Computed values

Al3CrZr3Si2 (space group P-62m) / PBEsol / energy of formation: -0.55 eV per atom